Calculated properties

formula; system; theory; remark; result
polar Pca2₁ Hf₀.₅Zr₀.₅O₂ with cation-site Y and anion-site Cl fractions of 6.25% and 3.12% respectively; stress-free, one quasi-random Hf15Zr15Y2O62Cl2 cell, single domain, axis 1 the long one and 3 along the polarization as counted from fluorite; r2SCAN+rVV10; not checked against measurements; "d33 -2.9 pm/V; d31 -2.4 pm/V; d32 -2.9 pm/V; d15 -2.6 pm/V; d24 6.7 pm/V; effective d33,f of a film clamped by its substrate, along c -4.56 pm/V"
polar orthorhombic (Pca2_1) HfO₂, Y on 12.5% of cation sites, Ge on 6.25% of cation sites, compensating O vacancies on 3.12% of O sites; stress-free, one quasi-random Hf26Y4Ge2O62 cell, single domain, axis 1 the long one and 3 along the polarization as counted from fluorite; r2SCAN; "not checked against measurements; functionals disagree widely"; "d33 -1.5 pm/V; effective d33,f of a film clamped by its substrate, along c -2.60 pm/V"
polar orthorhombic (Pca21) Hf0.5Zr0.5O2 with Y on 9.38% of the cation sites and V on 9.38% of the cation sites; stress-free, one quasi-random Hf13Zr13Y3V3O64 cell, single domain, axis 1 the long one and 3 along the polarization as counted from fluorite; HSE06; "not checked against measurements; the polar phase is strongly distorted; uncertain, as one strain is very soft; functionals disagree widely"; d33 -3.4 pm/V
Mg/Sn co-substituted wurtzite GaN with cation-site fractions of 12.5% Mg and 12.5% Sn; stress-free, one quasi-random Ga36Mg6Sn6N48 cell, single domain; LDA; the same calculation in r2SCAN+rVV10 missed its lab check; "d33 4.6 pm/V; d31 -2.2 pm/V; d15 -4.3 pm/V; effective d33,f of a film clamped by its substrate, along c 3.28 pm/V"